Computed values

Formula  System  Functional  q$_{B}$(reacting Mo, TS) from Bader charge analysis [e]  q$_{B}$(reacting Si, TS) from Bader charge analysis [e]  q$_{B}$(reacting O, TS) from Bader charge analysis [e]
pristine Mo(110)  reaction SiMe3(OMe) → SiMe3* + OMe* (SiMe3(OMe) = methoxytrimethylsilane), 1.12 nm² cell  r²SCAN+rVV10  0.19  2.71  -1.39